Computed values

| Crystal | Symmetry | Case | Method | Remark | Energy of substitution [eV] |
|---|---|---|---|---|---|
| Nb2MoCN2 | P3m1 | Pb substituting for Nb (next to 3 C and 3 N), 1 in 8 | r2SCAN+rVV10+SOC | - | 6.7 |
| GaIn₇AsSb₇ | Cm | P at the Sb position (site 1 of 7), 1 in 21 | DFT (PBEsol) | - | -0.1 |
| Sn₂NiPd₉ | P4/mmm | Pb at the Sn position, 1 in 4 | MACE-MPA-0 (machine-learned potential) | - | 0.9 |
| t-ZrO₂ | - | Pd at the Zr position, 1 in 16 | DFT (PBEsol) | - | 10.4 |
| Al₆C₃N₂ | R3̄m | In at the Al position (next to 1 C and 3 N), 1 in 18 | rMS-RPBEl | doubtful: it includes the strain energy of another functional's geometry | 2.4 |
| YbH₂O₂Cl | P2₁/m | Se at the Cl position, 1 in 4 | OFR2 | doubtful: it includes the strain energy of another functional's geometry | 5.8 |
| HfCrCN | Cm | Fe at the Cr position, 1 in 8 | MACE-MPA-0 (machine-learned potential) | - | 1.0 |
| Ga₄CoRu₂Sc | R3̄m | Ir at the Co position, 1 in 4 | hybrid DFT (HSE06) | - | -1.1 |
| Nb3ReSe8 | - | W substituting for Nb (site 3 of 3) in a sheet, 1 in 9 | DFT (PBEsol) | - | 0.9 |
| Ba₂OFAt | C2/m | Na at the Ba position (5-fold site), 1 in 12 | DFT (r2SCAN) | - | 4.3 |
| hexagonal SnNi₃ | - | Au at the Sn position, 1 in 6 | vdW-DF3-opt2 | - | 1.1 |
| GeP | - | Si substituting for P in a sheet, 1 in 24 | PET-MAD-S 1.6 (machine-learned potential) | - | 1.2 |
| FeCa₂N₂ | C2/m | C at the N position (next to 2 Fe), 1 in 12 | DFT (PBEsol) | not the ground state | 1.8 |
| 2H-TaSe₂ | - | Au at the Ta position, 1 in 8 | DFT (r2SCAN) | doubtful: it includes the strain energy of another functional's geometry | 3.2 |
| Al₅MoTi₂ | P4/mmm | Zr at the Ti position (site 2 of 2), 1 in 8 | GAM | - | 0.2 |
| ZnPd₉Zr₂ | P4/mmm | Ti at the Zr position, 1 in 4 | r2SCAN+SOC | doubtful: it includes the strain energy of another functional's geometry | 0.8 |